LDA predicts that MoTi2Se6 (C2/m) (on the lattice of MoSn2Se6) has a net spin moment of 0.2 Bohr magnetons per atom.
PBE gives cubic Mo₄AlS₈ (F4̄3m) (-1.5% (001) biaxial strain) (remark: doubtful: the average over energy may be far from the value at the Fermi level itself, and can even change the other way) a N(E) within ~0.4 eV of EF of 0.368 states/eV per atom.
PET-OMAD-S (machine-learned potential) predicts that monoclinic Ba₂LaNbS₆ (C2/m) (biaxially strained by +1.6% in the (001) plane, cell otherwise fixed) has an elastic strain energy of 4.889 meV/atom and a mean biaxial stress (tension positive) of 1.798 GPa.
PBEsol gives rhombohedral CuO (R3̄m) (using the NiO cell parameters) an average distance from each atom to its closest neighbor of 2.060 angstrom and an average distance from the Cu site to its 6 nearest neighbors of 2.060 angstrom.
HSE06 gives rhombohedral Mg₂SSe (R3m) a computed band-gap energy of 3.8 eV.
r2SCAN+D4 predicts that L12 Ag₃In (remark: doubtful) has a N(E) within ~0.2 eV of EF of 0.286 states/eV per atom.
HSE06@PBE gives rhombohedral Li₂TaNbO₆ (R3) (+0.8% strain applied along the [112̄0] axis) a computed smallest direct gap of 5.471 eV.
PBE+D3(BJ) gives Ta4MoS8 (P-3m1) a N(E) within ~0.4 eV of EF of 0.486 states/eV per atom.
PBE predicts that tetragonal Mn₆AuGaC₂ (P4/mmm) (biaxially strained by +1% in the (100) plane, cell otherwise fixed) has an average distance from each atom to its closest neighbor of 2.116 angstrom, a shortest bond length from C to its first coordination sphere of 1.952 angstrom and a distance from C to its farthest first-shell neighbor of 1.983 angstrom.
r2SCAN+D3(BJ) predicts that moschelite (HgI) (I4/mmm) ([100] axis strained by +1.5%, remaining dimensions unchanged) has an electron band mass of 0.21 mₑ.
PBEsol predicts that orthorhombic FeNiBi₂ (Cmmm) (-2.4% strain applied along the [100] axis) has a net spin moment of 0.6 Bohr magnetons per atom.
MACE-MPA-0 (machine-learned potential) gives Co3Ni2Si10 (R-3m) a lowest zone-centre optic mode frequency (negative when imaginary) of 63.49 cm-1.